First-principles data

compound, case, method, remark, shortest C–F bond length [angstrom], largest bonded C–F distance [angstrom], internuclear distance of the carbon-carbon bond [angstrom], Δz above the uppermost heavy atom of the adsorbate-free surface [angstrom]
aminated (001)-oriented monoclinic HfO2 with surface densities of 3.8 nm⁻² for bridging NH2 and 3.8 nm⁻² for bridging OH, "C atom (bonded to 3 F and C; one of 2 alike) of intact adsorbed hexafluoroacetylacetone (enol), adsorption density 0.95 nm⁻²", r2SCAN+rVV10, "the surface is metastable, as it has a lower form; at best metastable, as a reacted form is lower; a bond of the surface opens", 1.33, 1.36, 1.55, 2.5